Sn3Si2GeO12 (P2) / PBE (remark: doubtful: the cell and its end members may not have kept one structure) / alloy formation enthalpy from the P2 parent compounds SnSiO₄ and SnGeO₄ -3.911 meV atom⁻¹
Sn₃SiGe₂O₁₂ (P2) / PBEsol+D3(BJ) (remark: doubtful: it includes the strain energy of another functional's geometry) / alloy formation enthalpy from the P2 parent compounds SnSiO₄ and SnGeO₄ 6.337 meV atom⁻¹